Calculated properties

Ga-Zn-O in the amorphous phase (Ga:Zn at. ratio 1:1), O atom (bonded to 3 Ga and 1 Zn; to 2 Ga and 1 Zn without the defect; 2.44 Å from the defect) at an O vacancy holding two H (charge 0; as two H on metals; the missing O was bonded to 2 Ga and 1 Zn; nearest metals Ga at 1.8 Å, Ga at 1.9 Å, Zn at 2.4 Å, Zn at 2.6 Å and Ga at 3.4 Å) / HSE06 on r²SCAN geometries (remark: such values missed their lab check; a learned potential made the glass; includes a lasting rearrangement of the glass) / oxygen-17 quadrupolar coupling C_Q: 2.82 MHz
amorphous-phase Ga2O3, O atom (bonded to 3 Ga; 3.84 Å from the defect) at interstitial H (charge +1; as a hydroxyl; nearest metals Ga at 2.4 Å, Ga at 2.4 Å, Ga at 2.6 Å, Ga at 2.7 Å and Ga at 3.4 Å) / LAK on r²SCAN geometries (remark: such values missed their lab check; a learned potential made the glass) / oxygen-17 quadrupolar coupling C_Q: 5.77 MHz
amorphous In-Ga oxide (In:Ga = 1:2), O atom (bonded to 3 Ga; 2.99 Å from the defect) at interstitial H (charge +1; as a hydroxyl; nearest metals Ga at 2.3 Å, In at 2.7 Å, Ga at 3.1 Å, In at 3.3 Å and Ga at 3.3 Å) / HSE06 on r²SCAN geometries (remark: such values missed their lab check; a learned potential made the glass) / oxygen-17 quadrupolar coupling C_Q: 5.89 MHz
Ga-Zn-O in the amorphous phase (Ga:Zn at. ratio 2:1), O atom (bonded to 2 Ga and 1 Zn at 1.81 to 1.97 Å), quenched structure 7, no defects / r²SCAN (remark: such values missed their lab check; a learned potential made the glass) / oxygen-17 quadrupolar coupling C_Q: 5.80 MHz / η_Q: 0.40
amorphous-phase In2O3, O atom (bonded to 3 In at 2.03 to 2.18 Å), quenched structure 5, no defects / r²SCAN (remark: such values missed their lab check; a learned potential made the glass) / oxygen-17 quadrupolar coupling C_Q: 4.37 MHz / η_Q: 0.75
amorphous In-Ga-Zn-O (In:Ga:Zn = 1:1:4), O atom (bonded to 1 In, 1 Ga and 1 Zn; 3.12 Å from the defect) at interstitial H (charge -1; as H on metal; nearest metals Zn at 1.6 Å, Zn at 1.7 Å, Ga at 3.0 Å, Ga at 3.1 Å and Zn at 3.6 Å) / HSE06 on r²SCAN geometries (remark: such values missed their lab check; a learned potential made the glass; usually not the lowest form at this charge) / oxygen-17 quadrupolar coupling C_Q: 5.45 MHz
amorphous In-Ga-Zn oxide (In:Ga:Zn = 2:3:1), O atom (bonded to 1 In and 2 Ga at 1.83 to 2.19 Å), defect-free, quenched sample 8 / r²SCAN (remark: such values missed their lab check; a learned potential made the glass) / oxygen-17 quadrupolar coupling C_Q: 5.22 MHz / η_Q: 0.29
In-Zn-O in the amorphous phase (In:Zn at. ratio 1:1), O atom (bonded to 4 In; 3.45 Å from the defect) at an O vacancy with one H 4.1 Å away (charge -1; as H on metal; the missing O was bonded to 2 In and 2 Zn; the metals nearest to the vacant site are Zn at 1.6 Å, In at 1.8 Å, In at 2.5 Å, In at 3.1 Å and Zn at 3.3 Å) / LAK on r²SCAN geometries (remark: such values missed their lab check; a learned potential made the glass; metals trap two of the electrons, and in HSE06 such forms are almost never as stable as charge +1) / oxygen-17 quadrupolar coupling C_Q: -2.72 MHz
amorphous In-Ga-Zn oxide (In:Ga:Zn = 2:1:3), O atom (bonded to 1 In, 2 Ga and 1 Zn at 1.89 to 2.32 Å), defect-free, quenched sample 3 / HSE06 on r²SCAN geometries (remark: such values missed their lab check; a learned potential made the glass) / oxygen-17 quadrupolar coupling C_Q: -1.94 MHz
In-Ga-O in the amorphous phase (In:Ga at. ratio 1:5), O atom (bonded to 2 In and 2 Ga at 1.91 to 2.19 Å), quenched structure 6, no defects / r²SCAN (remark: such values missed their lab check; a learned potential made the glass) / oxygen-17 quadrupolar coupling C_Q: 3.93 MHz / η_Q: 0.27
Ga-Zn-O in the amorphous phase (Ga:Zn at. ratio 1:5), O atom (bonded to 4 Zn; 3.37 Å from the defect) at an O vacancy (charge +2; the missing O was bonded to 4 Zn; nearest metals Zn at 2.1 Å, Zn at 2.4 Å, Zn at 2.5 Å, Zn at 2.5 Å and Zn at 3.0 Å) / r²SCAN (remark: such values missed their lab check; a learned potential made the glass) / oxygen-17 quadrupolar coupling C_Q: 1.49 MHz / η_Q: 0.14
In-Zn-O in the amorphous phase (In:Zn at. ratio 2:1), O atom (bonded to 3 In and 1 Zn; 3.25 Å from the defect) at interstitial H (charge +1; as a hydroxyl; nearest metals Zn at 2.4 Å, In at 2.6 Å, In at 2.7 Å, In at 2.7 Å and Zn at 3.0 Å) / LAK on r²SCAN geometries (remark: such values missed their lab check; a learned potential made the glass; includes a lasting rearrangement of the glass) / oxygen-17 quadrupolar coupling C_Q: 1.52 MHz
amorphous In-Ga-Zn-O (In:Ga:Zn = 3:1:1), O atom (bonded to 4 In; 2.64 Å from the defect) at an O vacancy (charge 0; the missing O was bonded to 2 In, 1 Ga and 1 Zn; nearest metals Ga at 1.4 Å, In at 2.0 Å, In at 2.2 Å, Zn at 2.6 Å and Ga at 3.2 Å) / r²SCAN (remark: such values missed their lab check; a learned potential made the glass; it may ionize in a larger cell) / oxygen-17 quadrupolar coupling C_Q: -2.06 MHz / η_Q: 0.57
amorphous In-Ga-Zn-O (In:Ga:Zn = 1:2:1), O atom (bonded to 2 Ga and 1 Zn; 3.38 Å from the defect) at interstitial H (charge -1; as H on metal; nearest metals Ga at 1.7 Å, In at 2.1 Å, Zn at 3.5 Å, Ga at 3.6 Å and Ga at 3.8 Å) / HSE06 on r²SCAN geometries (remark: such values missed their lab check; a learned potential made the glass; usually not the lowest form at this charge; includes a lasting rearrangement of the glass) / oxygen-17 quadrupolar coupling C_Q: 6.23 MHz
In-Zn-O in the amorphous phase (In:Zn at. ratio 1:2), O atom (bonded to 4 Zn; 3.66 Å from the defect) at an O vacancy (charge 0; the missing O was bonded to 4 Zn; nearest metals Zn at 1.4 Å, Zn at 1.6 Å, Zn at 1.7 Å, Zn at 2.3 Å and Zn at 3.1 Å) / HSE06 on r²SCAN geometries (remark: such values missed their lab check; a learned potential made the glass) / oxygen-17 quadrupolar coupling C_Q: 2.91 MHz
amorphous In-Ga-Zn-O (In:Ga:Zn = 4:1:1), O atom (bonded to 2 In and 1 Ga at 1.80 to 2.11 Å), quenched structure 5, no defects / HSE06 on r²SCAN geometries (remark: such values missed their lab check; a learned potential made the glass) / oxygen-17 quadrupolar coupling C_Q: 5.74 MHz
In-Ga-O in the amorphous phase (In:Ga at. ratio 3:1), O atom (bonded to 2 In and 1 Ga; 3.95 Å from the defect) at interstitial H (charge -1; as a hydroxyl; nearest metals Ga at 2.3 Å, In at 2.4 Å, Ga at 2.6 Å, In at 2.6 Å and In at 3.4 Å) / LAK on r²SCAN geometries (remark: such values missed their lab check; a learned potential made the glass; it may ionize in a larger cell; metals trap two of the electrons, and in HSE06 such forms are almost never as stable as charge +1) / oxygen-17 quadrupolar coupling C_Q: 4.29 MHz
amorphous In-Ga-Zn-O (In:Ga:Zn = 3:2:1), O atom (bonded to 1 In, 2 Ga and 1 Zn; 4.00 Å from the defect) at an O vacancy holding two H (charge +2; as one H on metal and a hydroxyl; the missing O was bonded to 2 In and 1 Ga; nearest metals In at 2.0 Å, In at 2.1 Å, Ga at 2.8 Å, Ga at 3.0 Å and Ga at 3.4 Å) / HSE06 on r²SCAN geometries (remark: such values missed their lab check; a learned potential made the glass) / oxygen-17 quadrupolar coupling C_Q: -3.61 MHz
amorphous In-Ga oxide (In:Ga = 1:1), O atom (bonded to 1 In and 2 Ga; 2.87 Å from the defect) at an O vacancy (charge +2; the missing O was bonded to 1 In and 2 Ga; nearest metals Ga at 1.7 Å, Ga at 1.8 Å, In at 2.1 Å, Ga at 2.9 Å and Ga at 3.2 Å) / HSE06 on r²SCAN geometries (remark: such values missed their lab check; a learned potential made the glass; includes a lasting rearrangement of the glass) / oxygen-17 quadrupolar coupling C_Q: 4.29 MHz
amorphous In-Ga-Zn-O (In:Ga:Zn = 4:2:3), O atom (bonded to 1 In, 1 Ga and 2 Zn; 3.97 Å from the defect) at interstitial H (charge +1; as a hydroxyl; nearest metals In at 2.6 Å, In at 2.7 Å, In at 2.8 Å, In at 2.9 Å and Ga at 3.1 Å) / r²SCAN (remark: such values missed their lab check; a learned potential made the glass) / oxygen-17 quadrupolar coupling C_Q: -2.43 MHz / η_Q: 0.84
amorphous In-Ga-Zn-O (In:Ga:Zn = 3:1:2), O atom (bonded to 1 In, 1 Ga and 1 Zn; 3.92 Å from the defect) at an O vacancy with one H 4.4 Å away (charge -1; as H on metal; the missing O was bonded to 3 In; the metals nearest to the vacant site are In at 1.5 Å, In at 2.2 Å, Ga at 2.5 Å, In at 2.7 Å and In at 3.5 Å) / LAK on r²SCAN geometries (remark: such values missed their lab check; a learned potential made the glass; it may ionize in a larger cell; metals trap two of the electrons, and in HSE06 such forms are almost never as stable as charge +1; includes a lasting rearrangement of the glass) / oxygen-17 quadrupolar coupling C_Q: 4.88 MHz
amorphous In-Ga-Zn oxide (In:Ga:Zn = 2:1:2), O atom (bonded to 1 In, 1 Ga and 1 Zn; 2.96 Å from the defect) at interstitial H (charge +1; as a hydroxyl; nearest metals Ga at 2.4 Å, Zn at 2.4 Å, Ga at 2.9 Å, Zn at 3.0 Å and In at 3.3 Å) / HSE06 on r²SCAN geometries (remark: such values missed their lab check; a learned potential made the glass) / oxygen-17 quadrupolar coupling C_Q: 5.40 MHz
Ga-Zn-O in the amorphous phase (Ga:Zn at. ratio 5:1), O atom (bonded to 2 Ga and 1 Zn; to 3 Ga and 1 Zn without the defect; 3.62 Å from the defect) at an O vacancy (charge +2; the missing O was bonded to 3 Ga; nearest metals Ga at 2.2 Å, Ga at 2.5 Å, Ga at 2.6 Å, Ga at 3.1 Å and Zn at 3.1 Å) / HSE06 on r²SCAN geometries (remark: such values missed their lab check; a learned potential made the glass) / oxygen-17 quadrupolar coupling C_Q: 3.46 MHz
amorphous In-Ga oxide (In:Ga = 2:1), O atom (bonded to 2 In and 2 Ga; 3.61 Å from the defect) at an O vacancy (charge 0; the missing O was bonded to 2 In and 2 Ga; nearest metals In at 1.8 Å, Ga at 1.8 Å, In at 2.1 Å, Ga at 2.3 Å and Ga at 3.7 Å) / HSE06 on r²SCAN geometries (remark: such values missed their lab check; a learned potential made the glass; the sign means little, as η is near 1) / oxygen-17 quadrupolar coupling C_Q: 3.96 MHz